First-principles data

## an adlayer of atomic Cl on Si-terminated HfSi(210) (axes b < c < a), 1.07 nm² cell
RPBE//rev-vdW-DF2 results
remark: not checked against measurements; at best metastable in rev-vdW-DF2
E_f per adsorbate at 11.2 nm⁻² (average, referenced to Cl₂(g)): -1.27 eV
E_f per adsorbate at 12.2 nm⁻² (average, referenced to Cl₂(g)): -1.11 eV

## Si(100)-(2×1), with one OH and one H on each dimer, and every OH on the same side of the row, band of the torsion of CH3 bonded to C (mixed with the skeletal bend at Hf bonded to three N and O; skeletal bend at N bonded to two C and Hf; one mode per cell) at the reacting site after the step O-H* + Hf(NEtMe)4 → O-Hf(NEtMe)3* + HNEtMe, 1.2 nm² cell
r²SCAN+rVV10 results
remark: the product may have lower forms
vibrational frequency in the harmonic approximation: 318 1/cm
harmonic wavenumber ν̃ of the deuterated analogue (D instead of H): 270 1/cm

## 4H-SiC (P63mc), Rh on Si's site, on the 2b site with 4 C neighbours at a mean 1.89 Å
HSE results
nearest-neighbor Rh-C distance (charge state +1): 1.95 Å
distance of the Rh atom from the lattice site, charge +1: 0.02 Å
nearest-neighbor Rh-C distance (charge state 0): 1.99 Å
distance of the Rh atom from the lattice site, charge 0: 0.02 Å
nearest-neighbor Rh-C distance (charge state -1): 2.00 Å
distance of the Rh atom from the lattice site, charge -1: 0.02 Å

## solid Ti(C5Me5)(C5H12NO)(Me)2 (C5H12NO has SMILES CN([O-])C(C)(C)C), molecular crystal, space group P21/c, 4 formula units per primitive cell
rev-vdW-DF2 results
average Ti–O bond length: 1.912 Å
average Ti–C bond length: 2.339 Å
average Ti–N bond length: 2.207 Å
shortest intermolecular carbon–hydrogen contact distance: 2.64 Å
intermolecular d_min(H···H): 2.25 Å
shortest intermolecular oxygen–hydrogen contact distance: 2.58 Å